Crystal  Space group  System  Theory  Remark  Result
Ir₄GaSn₂Pb intermetallic  #187  superlattice with 1/1 periodicity  PET-OMat-S (machine-learned potential)  -  compression modulus 146 GPa
MgPtAl  P63/mmc  -  revTPSS  -  atomic volume 16 Å3/atom
TaNbCo₈Cu₂ intermetallic  #115  superlattice with 1/1 periodicity  r²SCAN  -  magnetic moment per atom 0.9 μB/atom
CoPdPt₆Si₄ (cobalt palladium platinum silicide)  #6  -  r²SCAN  doubtful: it includes the strain energy of another functional's geometry  formation energy per atom -0.6 eV per atom
Sc₆Ru₄FeCo intermetallic  #47  superlattice with 1/1 periodicity  r²SCAN  doubtful  atomic volume 16 Å3/atom
LiCuAl₂S₄ (lithium copper aluminum sulfide)  #82  -  HSE  -  computed bandgap energy 3.7 eV
SrNi₂Ge (strontium nickel germanide)  #59  -  r²SCAN  -  atomic volume 19 Å3/atom
Ag₂SiTeSe₂  #36  -  LAK  -  strong optical absorption onset E_onset at 10 μm⁻¹ 2.206 eV; reflectance at 589 nm 29.15 %; refractive index at 589 nm 3.317; 589 nm extinction coefficient 0.298; refractive index at 193 nm 1.987; 193 nm extinction coefficient 1.639
ScInN₂ (scandium indium nitride)  #115  superlattice with 1/1 periodicity  LDA  -  atomic volume 14 Å3/atom
IrPtSi₂ (iridium platinum silicide)  #26  superlattice with 3/3 periodicity  HSE  -  D(E) averaged from about 0.4 eV below to about 0.4 eV above EF 0.161 states/eV per atom
LaScAl₄ intermetallic  #51  superlattice with 2/2 periodicity  GGA-PBEsol  -  D(E) averaged from about 0.4 eV below to about 0.4 eV above EF 0.567 states/eV per atom
SrMgCu2  P4/mmm  -  HSE  doubtful: it includes the strain energy of another functional's geometry  formation energy per atom 0.0 eV per atom